First-principles data

gaseous Mo(NtBu)2(NMe2)2, name: bis(tert-butylimido)bis(dimethylamido)molybdenum; ωB97M-V//ωB97X-D3(BJ); Mo-centred 4d character of the orbital holding the additional electron in the structurally relaxed anion: 62 %; N-centred 2p character of the orbital holding the additional electron in the structurally relaxed anion: 23 %; rms radius of the added electron's orbital at the anion equilibrium geometry: 1.8 Å
gaseous MoF2Cl, name: chlorodifluoromolybdenum; ωB97M-V//ωB97X-D3(BJ); Mo-centred 4d character of the orbital holding the additional electron in the structurally relaxed anion: 65 %; F-centred 2p character of the orbital holding the additional electron in the structurally relaxed anion: 13 %; Mo-centred 5s character of the orbital holding the additional electron in the structurally relaxed anion: 11 %; Cl-centred 3p character of the orbital holding the additional electron in the structurally relaxed anion: 6 %; added-electron orbital character not attributable to occupied free-atom shells (geometry-optimized anion): 4 %; rms radius of the added electron's orbital at the anion equilibrium geometry: 1.5 Å
gaseous MoF4, name: molybdenum tetrafluoride; ωB97M-V//ωB97X-D3(BJ); Mo-centred 4d character of the orbital holding the additional electron in the structurally relaxed anion: 76 %; F-centred 2p character of the orbital holding the additional electron in the structurally relaxed anion: 20 %; added-electron orbital character not attributable to occupied free-atom shells (geometry-optimized anion): 4 %; rms radius of the added electron's orbital at the anion equilibrium geometry: 1.2 Å
gaseous MoCl4(NEt2), name: tetrachloro(diethylamido)molybdenum; ωB97M-V//ωB97X-D3(BJ); Mo-centred 4d character of the orbital holding the additional electron in the structurally relaxed anion: 69 %; Cl-centred 3p character of the orbital holding the additional electron in the structurally relaxed anion: 28 %; rms radius of the added electron's orbital at the anion equilibrium geometry: 1.6 Å
gaseous MoO2(NEt2), name: (diethylamido)dioxomolybdenum; ωB97M-V//ωB97X-D3(BJ); Mo-centred 4d character of the orbital holding the additional electron in the structurally relaxed anion: 63 %; Mo-centred 5s character of the orbital holding the additional electron in the structurally relaxed anion: 25 %; O-centred 2p character of the orbital holding the additional electron in the structurally relaxed anion: 9 %; rms radius of the added electron's orbital at the anion equilibrium geometry: 1.6 Å
gaseous Mo(OMe)3, name: trimethoxomolybdenum; ωB97M-V//ωB97X-D3(BJ); Mo-centred 4d character of the orbital holding the additional electron in the structurally relaxed anion: 56 %; Mo-centred 5s character of the orbital holding the additional electron in the structurally relaxed anion: 38 %; rms radius of the added electron's orbital at the anion equilibrium geometry: 2.1 Å
gaseous MoMeF, name: fluoro(methyl)molybdenum; ωB97M-V//ωB97X-D3(BJ) (remark: a ground state's spin is unsure); Mo-centred 4d character of the orbital holding the additional electron in the structurally relaxed anion: 73 %; Mo-centred 5s character of the orbital holding the additional electron in the structurally relaxed anion: 17 %; F-centred 2p character of the orbital holding the additional electron in the structurally relaxed anion: 5 %; rms radius of the added electron's orbital at the anion equilibrium geometry: 1.5 Å